* ThCr2Si2-type BaRu₂As₂, dilute V solute: r2SCAN (remark: it replaces Ru; with a chemical potential of -0.48 eV for the replaced atom) enthalpy of solution from the pure element -0.07 eV
* rocksalt titanium monocarbide, dilute Pd solute: r2SCAN (remark: it replaces Ti; with a chemical potential of -1.96 eV for the replaced atom) enthalpy of solution from the pure element 3.19 eV
* VGe2 (P6222), dilute Nb solute: r2SCAN (remark: it replaces V; with a chemical potential of -0.67 eV for the replaced atom) enthalpy of solution from the pure element -1.11 eV
* eta-carbide-type Ti₃Cu₃O, dilute As solute: r2SCAN (remark: it replaces Cu; with a chemical potential of -0.02 eV for the replaced atom) enthalpy of solution from the pure element -1.24 eV
* orthorhombic BaRu₂Ge₂ (Fddd), dilute As solute: r2SCAN (remark: it replaces Ge; with a chemical potential of -1.17 eV for the replaced atom) enthalpy of solution from the pure element -1.85 eV
* MoP (P-6m2), dilute In solute: r2SCAN (remark: it replaces P; with a chemical potential of -1.42 eV for the replaced atom) enthalpy of solution from the pure element 2.15 eV
* orthorhombic BaNi₂Si (Pmmn), dilute B substituting for Si (B_Si): r2SCAN (remark: with a chemical potential of -1.82 eV for the replaced atom) enthalpy of solution from the pure element 0.06 eV
* hexagonal GaTi₃N₂ (P6₃/mmc), dilute Al solute: r2SCAN (remark: it replaces Ga; with a chemical potential of -0.75 eV for the replaced atom) enthalpy of solution from the pure element -0.62 eV
* cubic Ru₉Zn₇Sb₈ (Fm3̄m), dilute Mn solute: r2SCAN (remark: it replaces Zn; with a chemical potential of -0.28 eV for the replaced atom) enthalpy of solution from the pure element -0.56 eV
* alpha-diplatinum silicide, dilute Cu solute: r2SCAN (remark: it replaces Si; with a chemical potential of -1.88 eV for the replaced atom) enthalpy of solution from the pure element -0.08 eV
* eta2-CuAl, dilute In solute: r2SCAN (remark: it replaces Al; with a chemical potential of -0.26 eV for the replaced atom) enthalpy of solution from the pure element 0.34 eV
* Nb3Te4 (P63/m), dilute La solute: r2SCAN+rVV10 (remark: it replaces Nb; with a chemical potential of -0.65 eV for the replaced atom) enthalpy of solution from the pure element -1.34 eV
* C49 zirconium disilicide, dilute W solute: r2SCAN (remark: it replaces Zr; with a chemical potential of -1.97 eV for the replaced atom) enthalpy of solution from the pure element 0.95 eV
* hexagonal Mn₆Ge₂B (P6̄2m), dilute Ag solute: r2SCAN (remark: it replaces Mn; with a chemical potential of -0.09 eV for the replaced atom) enthalpy of solution from the pure element 1.22 eV
* Ba2Nb5O9 (P4/mmm), dilute Ir solute: r2SCAN (remark: it replaces Nb; with a chemical potential of -0.64 eV for the replaced atom) enthalpy of solution from the pure element 2.96 eV
* MnCo2Ga8 (Cmmm), dilute Sn solute: r2SCAN (remark: it replaces Ga; with a chemical potential of -0.08 eV for the replaced atom) enthalpy of solution from the pure element 0.21 eV